individual Si atom on the (100) surface of Pt / r2SCAN+rVV10 / distance to the nearest Pt atom (at the easiest hop's saddle) 2.24 Å / height above the clean surface's outermost atom (at the easiest hop's saddle) 1.82 Å / Bader charge (at the easiest hop's saddle) 1.27 e / magnitude of its Hirshfeld spin moment (at the easiest hop's saddle) 0.00 μB
the reaction RhCl(PF3)* → Rh(PF3)* + Cl* on Rh(100) / harmonic transition-state theory on optB88-vdW//rev-vdW-DF2 (remark: the same calculation in rev-vdW-DF2 missed its lab check on barriers; a ligand is bound by another atom than usual) / log10 of the backward rate constant in s⁻¹ (300 °C, per site at unit coverages) 10.3
bare RuAl(110), ordered monolayer of the thiol C11H22S (R-SH → RS* + ½ H2, R = undec-10-enyl), 5.32 molecules per nm², 2 per cell / r2SCAN+rVV10 on rev-vdW-DF2 geometries (remark: not checked against measurements; r2SCAN+rVV10's magnetism here may be an artefact) / reaction energy per molecule (from the uncoated surface and the gas, negative if favourable) -2.93 eV / work function of the uncoated surface 4.81 eV
ruthenium (Ru) (P63/mmc, no. 194), complex of two silicon atoms replacing two ruthenium atoms, 96-atom host supercell / RPBE on rescaled r2SCAN geometries (remark: not checked against measurements; the interaction reaches far, so further shells and periodic images may matter; only an order of magnitude, with no vibrational entropy) / log10 of the equilibrium pairing constant (the pairs' concentration over the product of the lone atoms', all per host atom, in dilute solution at 100 °C) 1.9 / log10 of the equilibrium pairing constant (the pairs' concentration over the product of the lone atoms', all per host atom, in dilute solution at 400 °C) 1.5